First-principles data

At the r²SCAN on HSE06 geometries level, an O_As center in As1 Ga1 (charge 0, spin 1/2, about C3v symmetry, nucleus: As with 4 Ga at 2.45 to 2.46 Å, 6.21 Å from the atom with the most spin, mean of 3 alike) (remark: this charge is never the stable one; the isotropic part lacks core polarization; in a test radical the isotropic part was over 25% off the all-electron value) shows an isotropic ⁷⁵As hyperfine coupling a of 55.2 MHz and an axial ⁷⁵As hyperfine coupling b (A∥ = a + 2b) of 5.85 MHz.